{"compound": "ordered MoS₁.₂₅Se₀.₇₅", "space_group": "Cm", "method": "PET-OMAD-S (machine-learned potential)", "remark": "doubtful: it includes the strain energy of another functional's geometry", "ΔEf [eV/atom]": -0.87}
{"compound": "Cd₃S₂Se", "space_group": "P3m1", "method": "DFT-PBEsol", "ΔEf [eV/atom]": -0.59}
{"compound": "CoPdGeSi", "space_group": "Pm", "method": "DFT (LDA)", "ΔEf [eV/atom]": -0.55}
{"compound": "Y₃Rh₂CoGa₈", "space_group": "Immm", "method": "DFT-PBE", "ΔEf [eV/atom]": -0.63}
{"compound": "ordered HgS₀.₆Se₀.₄", "space_group": "R3̄m", "method": "WC", "remark": "doubtful: it includes the strain energy of another functional's geometry", "ΔEf [eV/atom]": -0.08}
{"compound": "Co2Si", "space_group": "Pnma", "experiment": "formation enthalpy = -27.6 kcal/mol (Co2Si type, orthorhombic)", "method": "DFT-PBEsol", "ΔEf [eV/atom]": -0.54}
{"compound": "In₆PAs₅", "space_group": "P3m1", "method": "DFT-PBE", "ΔEf [eV/atom]": -0.23}
{"compound": "ordered PTa₀.₅Nb₀.₅O₄", "space_group": "Pm", "method": "DFT-PBEsol", "ΔEf [eV/atom]": -2.02}
{"compound": "ordered Zr₀.₅Ti₀.₅Se₂", "space_group": "P4/mmm", "method": "PET-OMat-S (machine-learned potential)", "ΔEf [eV/atom]": -0.85}
{"compound": "GeSb₂S₄", "space_group": "R3m", "method": "rev-vdW-DF2", "remark": "doubtful: the reference from which the result counts may be unsound", "ΔEf [eV/atom]": -0.33}
{"compound": "Mo2CrN3", "space_group": "Cmc21", "method": "PET-OMat-S (machine-learned potential)", "ΔEf [eV/atom]": -0.50}
{"compound": "Au₂InSb", "space_group": "P2₁/m", "method": "DFT (LDA)", "remark": "doubtful: it includes the strain energy of another functional's geometry", "ΔEf [eV/atom]": -0.08}
{"compound": "Co₂PtNi", "space_group": "P4/mmm", "method": "DFT (LDA)", "remark": "doubtful: it includes the strain energy of another functional's geometry", "ΔEf [eV/atom]": -0.03}
{"compound": "ordered NiGe₀.₅Si₀.₅", "space_group": "Pmn2₁", "method": "PET-OMat-S (machine-learned potential)", "ΔEf [eV/atom]": -0.38}
{"compound": "In2NP", "space_group": "P3m1", "method": "DFT-r2SCAN", "ΔEf [eV/atom]": -0.04}
{"compound": "wurtzite SiGe", "space_group": "P63mc", "method": "DFT (LDA)", "ΔEf [eV/atom]": 0.03}
{"compound": "CdZnSe2", "space_group": "R3m", "method": "DFT-PBEsol", "ΔEf [eV/atom]": -0.59}
{"compound": "h-MgO", "space_group": "P63/mmc", "system": "started as P63/mmc", "experiment": "MgO (fcc, Fm-3m): formation enthalpy = -143.84 kcal/mol (298 K)", "method": "DFT-PBEsol", "ΔEf [eV/atom]": -2.70}
{"compound": "K₄Cd₂CS₂", "space_group": "P4/mmm", "method": "DFT-PBE", "ΔEf [eV/atom]": -0.01}
{"compound": "YNbO₄ (yttrium niobate)", "space_group": "P2₁/c", "method": "LAK", "remark": "doubtful: it includes the strain energy of another functional's geometry", "ΔEf [eV/atom]": -3.35}
{"compound": "ordered Al₀.₁₂₅Sc₀.₇₅In₀.₁₂₅N", "space_group": "C2/m", "method": "DFT (LDA)", "ΔEf [eV/atom]": -1.95}
{"compound": "MgMn₄S₆", "space_group": "R3̄", "method": "PET-OMat-S (machine-learned potential)", "ΔEf [eV/atom]": -0.69}
{"compound": "NiSb (nickel antimonide)", "space_group": "P6₃/mmc", "system": "starting prototype: wurtzite", "experiment": "NiSb (NiAs type, P63/mmc): formation enthalpy = -66.2 kJ/mol, or -0.343 eV/atom (298 K)", "method": "DFT-PBEsol", "ΔEf [eV/atom]": 0.05}
{"compound": "InAu₃", "space_group": "Fm3̄m", "method": "DFT (LDA)", "remark": "doubtful: it includes the strain energy of another functional's geometry", "ΔEf [eV/atom]": -0.09}
{"compound": "ordered GaP₀.₈As₀.₂", "space_group": "Cm", "method": "DFT-r2SCAN", "ΔEf [eV/atom]": -0.50}
{"compound": "TaWGe₂Si₂", "space_group": "Amm2", "method": "r2SCAN+SOC", "remark": "doubtful: it includes the strain energy of another functional's geometry", "ΔEf [eV/atom]": -0.14}
{"compound": "Pb₇S₂Se₅", "space_group": "C2/m", "method": "DFT-PBE", "ΔEf [eV/atom]": -0.63}
{"compound": "TiNbW₂S₄Se₄", "space_group": "P6̄m2", "method": "PBE+D3(BJ)", "ΔEf [eV/atom]": -0.89}
{"compound": "Cu2HN", "space_group": "R3m", "method": "DFT-r2SCAN", "ΔEf [eV/atom]": 0.56}
{"compound": "HgS", "space_group": "P63mc", "system": "started as P63mc (form 1)", "experiment": "HgS (P3121): formation enthalpy = -0.302 eV/atom (298 K, red form)", "method": "DFT-r2SCAN", "remark": "doubtful", "ΔEf [eV/atom]": -0.19}
{"compound": "NbReS₂Te₂", "space_group": "Pmn2₁", "method": "rev-vdW-DF2", "ΔEf [eV/atom]": -0.53}
{"compound": "SnSSe", "system": "ultrathin sheet", "method": "PET-MAD-S 1.6 (machine-learned potential)", "ΔEf [eV/atom]": -0.15}